Calculated properties

Re2Co21B6 [Fm-3m, no. 225] | r²SCAN | mean Bader charge (Re) 0.23 e | mean Bader charge (Co) 0.10 e | mean Bader charge (B) -0.42 e
UIrGa5 [P4/mmm] | r²SCAN | permittivity at 633 nm (ε1) 4.4 | permittivity at 633 nm (ε2) 23